First-principles data

Yb2Ru2O7 [Fd-3m]
functional: DFT-r2SCAN
wavelength (dip in reflectance): 480 nm
reflectance (dip in reflectance): 20 %

Sr2GeAsP [P2_1/m]
functional: r2SCAN+rVV10
wavelength (dip in reflectance): 470 nm
reflectance (dip in reflectance): 30 %